compound, space group, case, functional, electron band mass [m0]
GeSeS, Pc, periodic 1/1 multilayer, vdW-DF-cx, 0.78
CsBiS2, R3m, -, DFT-HSE06, 0.25